DFT results

DFT-r2SCAN predicts that FeV4 (space group I4/m) (6 GPa) (remark: without LO-TO splitting) has a highest optical phonon frequency at Γ of 349 cm^-1.
HSEsol predicts that W2VHf (space group F-43m) has a volume per atom of 15.9 A^3/atom.